- LaRuSiO [P4/nmm]: PBEsol density 6.69 g/cm3, energy relative to the most stable decomposition products 110 meV per atom, N(E_F) 0.36 per eV per atom
- Pb2ZrTiO6(110) [perovskite (100)] with a Li2S(110) overlayer: r²SCAN+rVV10 interface separation energy 0.907 J/m², shortest distance across the interface 1.95 Å, potential step due to the interface dipole 0.699 eV